Simulation summary

## BaMgBiF (space group P4/nmm), F on Bi's site, in the growth that favours it most
r2SCAN+rVV10 with HSE06 band edges results
remark: further charges may be stable
formation energy with the Fermi level at midgap: 1.69 eV

## DyCo3B2 (space group P6/mmm, #191)
r2SCAN meta-GGA results
remark: The state that began with all its spins parallel has moments of quite other sizes, and lies 16 meV per spin above this order in r2SCAN, which is far less than in the model. So its spins don't follow the model, and none of these values can be relied on
Weiss constant θ without 4f-electron moments: 30 K

## CaBi2Se4 (space group R-3m, #166)
r2SCAN+SOC results
remark: The undoped crystal's own electrons and holes change the coefficient by 10 μV/K or more up to 10¹⁸ per cm³ at 600 K and up to 10¹⁹ at 900 K, and the second set's often at heavier doping and lower temperature too. Those values, of which some even have their sign reversed, hang on the gap, and on giving electrons and holes the same relaxation time. r2SCAN usually makes a gap too narrow. HSE06 gives these bands a gap of 0.58 eV
Seebeck tensor component Scc at 900 K without doping: -59 uV/K

## SrRhRuO6 (space group P312, #149)
r2SCAN+SOC results
Ru orbital moment for magnetization along the c axis: -0.028 μ_B
Ru orbital magnetic moment (spin quantization axis along [1 −1 0]): -0.026 μ_B

## Nb2PdS6 (space group C2/m), electrons
HSE06+SOC results
thermoelectric power at 900 K and a carrier density of 1e+19 cm⁻³: -4 uV/K

## alpha-Ga4GeO8 (space group C2/m, #12), Al_Ge defect, at the chemical potential limit most favorable to the defect
r2SCAN with HSE06 band edges results
defect formation energy at the valence band maximum (q = +1): 1.46 eV
defect formation energy at the valence band maximum (q = 0): 1.59 eV
defect formation energy at the valence band maximum (q = -1): 3.05 eV

## Sr2ZrOsO6 (space group C2/m, #12)
r2SCAN meta-GGA results
spin-wave stiffness constant D: 607 meV Å²
micromagnetic exchange constant: 3.7 pJ/m

## orthorhombic ErVO3
r2SCAN+U results
remark: 4f levels left out; 4f moments left out
band gap pressure coefficient: -10.8 meV/GPa
calculated derivative of the band gap with respect to ln V: 2.21 eV
calculated derivative of the smallest direct gap with respect to ln V: 2.05 eV
d ln μ/d ln V of the magnetic moment μ: 0.13

## Rb2AuVS4 (space group Fddd)
r2SCAN+rVV10 results
abs(CQ) for Au: 192 MHz
highest ν_NQR(Au): 96.4 MHz

## Ac2Pd2Au (space group Cmmm, #65)
r2SCAN meta-GGA results
principal component of the electric field gradient at the gold site: -29.0 ×10²¹ V/m²
(Vxx − Vyy)/Vzz at the Au site: 0.06
abs(CQ) for Au: 384 MHz
highest ν_NQR(Au): 192 MHz

## LiHSeO3 (space group P212121, #19), at 300 kelvin
r2SCAN meta-GGA results
κL along a: 1.6 W m-1 K-1
b-axis lattice thermal conductivity: 2.2 W m-1 K-1
phonon thermal conductivity parallel to c: 1.5 W m-1 K-1

## YO(NO3) (space group Pcca, #54), at 300 kelvin
r2SCAN+rVV10 results
phonon thermal conductivity in the a direction inside one 100 nm grain: 4.3 W m-1 K-1
κL ∥ b (within one 100 nm grain): 0.97 W m-1 K-1
single-grain lattice thermal conductivity κl (c axis, 100 nm grain): 4.6 W m-1 K-1

## La2GdMg3Rh2Pt (space group Amm2, #38)
r2SCAN meta-GGA results
principal component of the electric field gradient at the platinum site: 9.23 ×10²¹ V/m²
(Vxx − Vyy)/Vzz at the Pt site: 0.57

## MgPtTaO6 (space group P42nm, #102)
r2SCAN meta-GGA results
root-mean-square displacement of Mg along one axis at 298 K: 0.072 angstrom
root-mean-square displacement of Pt along one axis at 298 K: 0.050 angstrom
root-mean-square displacement of Ta along one axis at 298 K: 0.065 angstrom
root-mean-square displacement of O along one axis at 298 K: 0.075 angstrom

## YOF (space group P21/c, #14), F_i defect
r2SCAN with HSE06 band edges results
remark: further charges may be stable
acceptor level (0/1-) above Ev: 1.34 eV
acceptor level (0/1-) below Ec: 5.31 eV

## rhombohedral LaAlO3, Vac_Al-N_O pair
HSE06 hybrid DFT results
remark: the host may rearrange around N_O–v_Al(+4)
metastable transition level (4+/3+) above Ev: 1.99 eV
metastable transition level (4+/3+) below Ec: 3.48 eV